Computed values

r2SCAN meta-GGA gives triclinic CoNi7Si8 (cobalt nickel silicide) [P-1, triclinic] a bulk modulus of 185 GPa.